First-principles data

- CuCoTi (I4mm, No. 107): r²SCAN magnetic moment per atom 0.23 μ_B/atom
- Rb4TeSSe4 (Cm, No. 8), +0.8% biaxial strain in the (100) plane: SCAN+rVV10 volume per atom 34.0 Å^3/atom
- CrLi2Br4 (C2/m, No. 12), on the lattice of Li2CrCl4: HSE06 average nearest-neighbor distance 2.514 Å, mean first-shell distance at the Br site 2.611 Å
- Pt5IrGe3 (Amm2): vdW-DF2 (remark: doubtful: it includes the strain energy of another functional's geometry) E_f 0.00 eV/atom
- ErSeI (Pmmn, No. 59): rVV10 (remark: not the ground state) spin polarization near E_F -82.28 %, maximum local spin moment 2.765 Bohr magnetons
- AgRh7 (R-3m): SevenNet-l3i5 (machine-learned potential) min. optical phonon freq. at Γ (imag. as negative) 34.70 cm-1
- CH3N3O2S (P-1, No. 2): LDA calculated lowest direct band-gap energy E_dir 4.157 eV
- WSBr4 (P-1, No. 2), on the lattice of WSCl4: r2SCAN+rVV10 median photon energy of the optical transitions 3.299 eV
- NaCs2NF6 (Fm-3m, No. 225), at 6 GPa: r2SCAN+D4+SOC (remark: doubtful) directionally averaged hole effective mass (harmonic mean) 6.685 m_e
- Hg2Pb2S3Te (Amm2, No. 38): r²SCAN m_e* 0.33 m_e
- Sc2Fe3CoSi4 (Pma2): PBE magnetic moment per atom 0.10 μ_B/atom
- ZrGeSiN4 (Imma), +0.5% biaxial strain in the (001) plane: HSE06 calculated energy gap 1.61 eV
- Ag2V3TiSc6 (I4mm, No. 107): PBEsol (remark: not the ground state; doubtful) volume per atom 18.9 Å^3/atom
- YKCs2Br6 (Fm-3m, No. 225), +3.6% biaxial strain in the (001) plane, other dimensions held: evGW0+BSE E_b (lowest direct exciton) 1.501 eV, lowest optically allowed excitonic transition energy 5.649 eV, refractive index n at 589 nm with electron-hole interaction 1.707
- VZrPtTe6 (Cm, No. 8): r2SCAN+rVV10 average nearest-neighbor distance 2.719 Å, ⟨d_NN⟩ (Pt site, 6-fold coordination) 2.718 Å
- InFe2Hf2 (P4/mbm, No. 127): AM05 density of electronic states g(E) within roughly 0.2 eV on either side of the Fermi level 0.899 states/eV per atom, spin polarization near E_F -20.01 %, maximum local spin moment 1.476 Bohr magnetons